DFT results

Ba2ZnTeO6 (Fm-3m) was studied in r2SCAN, where its formation enthalpy equals -2.2 eV/atom.
Within r2SCAN, HfNbInC (P63mc) is found to have a magnetic moment of 0.0 μ_B/atom.
CsLi2(OH)3 (P21/m) was studied in r2SCAN, where its volumetric mass density equals 3.22 g/cm^3, its decomposition energy ΔEd (compound minus competing phases) equals -21 meV per atom and its E_coh per atom equals 3.74 eV/atom.
Ra2CuTeO6 (I4/mmm) was studied in HSE06, where its computed minimum direct energy gap equals 2.93 eV, its volumetric mass density equals 8.56 g/cm^3 and its decomposition energy ΔEd (compound minus competing phases) equals 35 meV per atom.
Heusler Au2MnAl was studied in PBEsol+DMFT at 600 K with a fixed double counting, where its magnetic-ion contribution to the states at the poorer edge of the DMFT gap (0 if there is no gap or a wide band sets it) equals 0.00 % and its mean persistent Mn moment (DMFT) equals 3.69 Bohr magnetons.
Within r²SCAN+rVV10, VRe2O9 (P4/ncc) is found to have a magnetic moment of 0.0 μ_B/atom.
Within r2SCAN, the (1 0 1) surface of tristrontium silicate (Sr3SiO5) (I4/mcm) is found to have an E_vac − E_VBM of 4.4 eV.
Within r²SCAN+rVV10, BaPtAs2 (Cmcm) is found to have a computed energy band gap of 0.0 eV.